## Ca<sub>2</sub>AgIn in Fm-3m, neutral silver-on-indium antisite, calculated in a cell of 32 atoms
BEEF-vdW results
density of states within about 0.4 eV of the Fermi energy: 0.649 states/eV per atom

## V<sub>15</sub>W in Cmmm, neutral vanadium-site vacancy (site 4 of 7), calculated in a cell of 32 atoms
vdW-DF3-opt2 results
density of states within about 0.4 eV of the Fermi energy: 1.522 states/eV per atom

## Mg<sub>9</sub>GaSn<sub>2</sub> in P4/mmm, zinc substituting for tin, site fraction 1/8
HSE06 results
density of states within about 0.4 eV of the Fermi energy: 0.328 states/eV per atom

## TaMoS4 in R3m, neutral H interstitial, 24-atom cell
MS0 results
density of states within about 0.4 eV of the Fermi energy: 0.235 states/eV per atom